DFT results

Formula; Method; Remark; Energy barrier for the surface reaction from the adsorbed initial state [eV]
the reaction SiCl2N(CH3)2* → N(CH3)2* + SiCl2* on Si-terminated tetragonal MoSi2(112); optB88-vdW//rev-vdW-DF2; the same calculation in rev-vdW-DF2 missed its lab check; 0.36